{"compound": "4H-silicon carbide", "system": "Be–S complex (BeSi–SC), 4H polytype, charge +1, spin 1/2, on the hexagonal site of Si and the quasi-cubic site of C, about C1 symmetry, nucleus: Be with 2 C at 1.77 Å and 1 S at 2.09 Å, part of the defect, 2.08 Å from the atom with the most spin", "method": "r2SCAN on HSE06 geometries", "isotropic ⁹Be hyperfine coupling a [MHz]": 3.11, "axial ⁹Be hyperfine coupling b (A∥ = a + 2b) [MHz]": -1.63, "quadrupole coupling eQVzz/h of ⁹Be [MHz]": -1.56, "net spin on the atom (in its Voronoi cell) [electrons]": 0.052}
{"compound": "c-boron nitride", "system": "Be–H complex (Be_B–H_i), charge -1, spin 1/2, about C3v symmetry, nucleus: Be with 1 H at 1.49 Å and 4 N at 1.64 to 1.68 Å, part of the defect, 1.49 Å from the atom with the most spin", "method": "PBEsol on HSE06 geometries", "remark": "this charge is never the stable one", "isotropic ⁹Be hyperfine coupling a [MHz]": 0.44, "axial ⁹Be hyperfine coupling b (A∥ = a + 2b) [MHz]": -1.25, "quadrupole coupling eQVzz/h of ⁹Be [MHz]": -0.28, "net spin on the atom (in its Voronoi cell) [electrons]": 0.011}
{"compound": "monoclinic gallium oxide", "system": "Be–Li complex (BeGa–LiGa), charge -2, spin 1/2, on the Ga site with 4 O at a mean 1.84 Å and the Ga site with 6 O at a mean 2.00 Å, about C1 symmetry, nucleus: Be with 4 O at 1.63 to 1.74 Å, part of the defect, 1.69 Å from the atom with the most spin", "method": "HSE06", "isotropic ⁹Be hyperfine coupling a [MHz]": 3.98, "axial ⁹Be hyperfine coupling b (A∥ = a + 2b) [MHz]": -1.44, "quadrupole coupling eQVzz/h of ⁹Be [MHz]": 0.60, "field-gradient asymmetry η": 0.33, "net spin on the atom (in its Voronoi cell) [electrons]": -0.009, "net s spin on the atom (in its PAW sphere) [electrons]": -0.003}
{"compound": "cubic diamond (carbon)", "system": "Be–Be complex (BeC–BeC), charge 0, spin 1, about C3v symmetry, nucleus: Be with 3 C at 1.77 Å and 1 Be at 1.86 Å, part of the defect, 1.77 Å from the atom with the most spin", "method": "PBEsol on HSE06 geometries", "isotropic ⁹Be hyperfine coupling a [MHz]": 3.69, "axial ⁹Be hyperfine coupling b (A∥ = a + 2b) [MHz]": 0.86, "quadrupole coupling eQVzz/h of ⁹Be [MHz]": 0.55, "net spin on the atom (in its Voronoi cell) [electrons]": 0.134}
{"compound": "w-aluminum nitride", "system": "Be–Sc complex (BeAl–ScAl), charge +1, spin 1, about C1 symmetry, nucleus: Be with 3 N at 1.67 to 1.71 Å, part of the defect, 2.57 Å from the atom with the most spin", "method": "PBEsol on HSE06 geometries", "remark": "not a gapped ground state in this method", "isotropic ⁹Be hyperfine coupling a [MHz]": 1.36, "axial ⁹Be hyperfine coupling b (A∥ = a + 2b) [MHz]": -0.17, "quadrupole coupling eQVzz/h of ⁹Be [MHz]": 1.86, "net spin on the atom (in its Voronoi cell) [electrons]": 0.010}
{"compound": "wurtzite GaN", "space_group": "P63mc", "system": "Mn on Ga's site next to interstitial Be, charge +2, spin 2, about Cs symmetry, nucleus: Be with 3 N at 1.64 to 1.68 Å and 6 Ga at 2.24 to 2.61 Å, part of the defect, 3.84 Å from the atom with the most spin", "method": "HSE06", "isotropic ⁹Be hyperfine coupling a [MHz]": -1.18, "axial ⁹Be hyperfine coupling b (A∥ = a + 2b) [MHz]": -0.25, "quadrupole coupling eQVzz/h of ⁹Be [MHz]": 1.85, "field-gradient asymmetry η": 0.16, "net spin on the atom (in its Voronoi cell) [electrons]": 0.012, "net s spin on the atom (in its PAW sphere) [electrons]": 0.003}